DFT results

Calculations on an Y$_{10}$NiAl$_{3}$(21$\bar{3}$0) slab (P6$_{3}$/mmc, No. 194) with DFT-r2SCAN yield a work function of 3.35 eV. With r2SCAN+rVV10, we obtain for Hg2CdS3 (Cc) a density of 6.64 g/cm³, an energy above competing phases of 32 meV/atom and a cohesive energy of 2.40 eV/atom. With DFT-r2SCAN, we obtain for the (010) surface of Fe3Al2Si3 (P-1) (no spin) a work function of 4.79 eV. With r2SCAN+rVV10, we obtain for Cs$_{4}$InI$_{5}$ (I4, No. 79) (remark: the crystal is unstable) an energy to give off solid I of 0.49 eV per I atom. Calculations on the (001) surface of Hf15SiO32 (P-4m2) (another cut) with r2SCAN+rVV10 yield a surface energy of 1.77 J/m2. With r2SCAN+rVV10 with independent particles and HSE06's gap, where absorption reaches 1 per μm, we obtain for Ag3AsS4 (Pmn21) (gap: HSE06, wavelength: 589, thickness: 500) (remark: by direct transitions alone, 0.13 eV above the indirect gap) a photon energy at which absorption reaches 1 per μm of 1.85 eV. Calculations on NiIrSi (Pnma, No. 62) (double counting: fixed, bands: pbesol, kelvin: 600) with PBEsol+DMFT at 600 K with a fixed double counting yield a magnetic ions' share of the states at the poorer edge of the gap by DMFT, taken as 0 if there is no gap or a wide band sets it of 0.00 %. With DFT-r2SCAN, we obtain for Ge$_{5}$Te$_{6}$ (R$\bar{3}$m, No. 166) a density of 6.13 g/cm³, an energy above competing phases of 41 meV/atom, a cohesive energy of 3.02 eV/atom and a states at Fermi level of 0.53 per eV per atom. Calculations on a Cs$_{2}$(N$_{3}$)Cl(112) slab (P4/mbm, No. 127) with r2SCAN+rVV10 yield a surface energy of 0.25 J/m2. With DFT-r2SCAN, we obtain for CdInAlSe$_{4}$ (I$\bar{4}$, No. 82) a bulk modulus of 34 GPa. With DFT-r2SCAN, we obtain for a Co$_{2}$GaSn(211) slab (Fm$\bar{3}$m, No. 225) a surface energy of 1.26 J/m2. With RPBE, we obtain for Ti$_{2}$SiN (P6$_{3}$/mmc, No. 194) (compare: mixture) a volume in RPBE of 12.62 Å³ per atom and a formation energy in RPBE of -1.101 eV per atom.